r2SCAN meta-GGA run on Sb2Se2S in P21/m finished: cell volume per atom = 28.4 A^3/atom
r2SCAN+rVV10 run on K2SiTe4 in P-1 finished: cell volume per atom = 37.7 A^3/atom
r2SCAN meta-GGA run on Ir2ZnAl in Fm-3m finished: electron-phonon resistivity at 300 K = 2.7 μΩ-cm
r2SCAN+rVV10 run on GaO in Pbca finished: theoretical EP at the smallest direct gap = 4.48 eV